Calculated properties

1. V₁₀SrBa₆ (R-3m, rhombohedral): DFT-PBE magnetization M 0.00 Bohr magnetons per atom
2. AlBN₂ (P3m1, trigonal), -3% uniaxial strain parallel to [11-20]: PET-MAD-S 1.6 (machine-learned potential) average volume per atom 8.1 A^3/atom
3. SbNbH8 (C2/m): PBE+D3(BJ) DOS near EF (about ±0.2 eV) 0.204 states/eV per atom
4. BiNbLi₂O₆ (R-3, rhombohedral): revPBE computed energy band gap 1.08 eV